| formula | space group | system | theory | remark | result |
|---|---|---|---|---|---|
| HfRh2Ag | P4/mmm | - | r2SCAN meta-GGA | - | DOS near E_F (about ±0.4 eV) 0.805 states/eV per atom |
| 1T-platinum diselenide | P-3m1, #164 | antimony on the platinum site (Sb_Pt), substitution level 1/9 | r2SCAN-L | - | DOS near E_F (about ±0.4 eV) 0.272 states/eV per atom |
| MnLi2TeO6 | R3, #146 | - | PBEsol+DMFT | - | largest persistent d-electron local moment in the paramagnet 2.955 μ_B; largest unscreened (instantaneous) d-shell local moment 3.154 μ_B |
| ilmenite-type ZnSiO3 | R-3 | - | SevenNet-0 (machine-learned potential) | - | VRH shear modulus G 52.79 GPa; polycrystalline Young's modulus (Hill) 144.3 GPa; elastic stiffness c11 388.4 GPa; elastic stiffness c12 159.6 GPa; elastic stiffness c13 81.60 GPa; elastic stiffness c33 259.1 GPa |
| ZnSr2NSb | P21/m, #11 | cadmium on the zinc site (Cd_Zn), substitution level 1/8 | HSE06 hybrid DFT | doubtful: it includes the strain energy of another functional's geometry | substitutional energy 0.7 eV |
| NiAs-type titanium monosulfide | - | - | SCAN+rVV10 | - | DOS near E_F (about ±0.4 eV) 0.598 states/eV per atom |
| AlCo2RuC | P4/mmm, #123 | - | r2SCAN meta-GGA | doubtful | ΔE_f -0.2 eV per atom |
| Al2CuNi2Pt | P4mm, #99 | (110) surface plane, 6.2-Å-thick slab | r2SCAN meta-GGA | - | nearest-neighbor distance averaged over all atoms 2.443 Å; extent of the slab's atomic coordinates along the surface normal 4.385 Å; separation of the closest pair of atoms 2.343 Å |
| CsBH4 | F-43m | (110) surface, 12.8 Å film | HLE16 | - | E_vac − E_CBM 1.3 eV |
| PtCo2Te6 | P-31m, #162 | (10-10) surface plane, 11.6-Å-thick slab | r2SCAN meta-GGA | - | surface energy γ 0.8 J m-2 |
| Cu8CaAs4 | I4/m, #87 | (101) surface plane, 3.6-Å-thick slab | HSE06 hybrid DFT | - | DOS near E_F (about ±0.2 eV) 0.394 states/eV per atom |
| PdCo2Si2 | P4/mbm, #127 | germanium on the silicon site (Ge_Si), substitution level 1/12 | r2SCAN+SOC | - | DOS near E_F (about ±0.4 eV) 0.519 states/eV per atom |
| ordered Sc0.4Ga0.4Al0.2N | R3m, #160 | - | DFT-LDA | - | theoretical width of the largest electronic gap close to E_F 1.252 eV; theoretical gap between the highest occupied and lowest unoccupied levels 1.252 eV |
| Al9CuAgTi | P4mm, #99 | - | r2SCAN+SOC | - | DOS near E_F (about ±0.4 eV) 0.406 states/eV per atom |
| AlBN2 | P3m1 | - | HSE06@PBE | - | theoretical width of the largest electronic gap close to E_F 5.634 eV; theoretical gap between the highest occupied and lowest unoccupied levels 5.634 eV |
| RuU2C2 | I4/mmm, #139 | - | DFT (PBEsol) | - | net magnetization 0.1 μB/atom |
| MoV2Ti | F-43m, #216 | (110) surface plane, 4.3-Å-thick slab | PBEsol+DMFT | - | largest persistent d-electron local moment in the paramagnet 0.749 μ_B; largest unscreened (instantaneous) d-shell local moment 2.100 μ_B; effective mass enhancement 1.391 |
| AuCuBa2O4 | P4/mmm, #123 | neutral copper vacancy (V_Cu), cell size N_atoms = 32 | BLYP | - | DOS near E_F (about ±0.4 eV) 0.833 states/eV per atom; highest spin moment of any atom 0.009 μ_B |
| AlGa2Ca | Pnma, #62 | (001) surface plane, 5.6-Å-thick slab | WC | - | WF 3.5 eV |
| AlCr2ScS6 | R3, #146 | neutral aluminum antisite on the chromium site (Al_Cr) (site 2 of 2), cell size N_atoms = 30 | DD-RSH-CAM | - | theoretical width of the largest electronic gap close to E_F 1.931 eV; theoretical gap between the highest occupied and lowest unoccupied levels 1.931 eV; total magnetization of the cell 15 μ_B; highest spin moment of any atom 3.046 μ_B |
| OsMgO4 | - | film with its surfaces parallel to the (010) planes, approximately 13 Å in thickness, {110}-oriented in the parent tetragonal frame, selenium in place of the outermost oxygen | TASK | doubtful | WF 5.3 eV |
| VSiTe | P4/nmm | - | DFT-LDA | doubtful: it includes the strain energy of another functional's geometry | ΔE_f -0.4 eV per atom |
| Bi2SSe2 | Pnma, #62 | (001) surface plane, 17.3-Å-thick slab | r2SCAN+rVV10 | - | E_vac − E_VBM 5.5 eV |
| Fe4TaSc | F-43m, #216 | hafnium on the tantalum site (Hf_Ta), substitution level 1/4 | r2SCAN meta-GGA | doubtful | total magnetization of the cell 29.16 μ_B |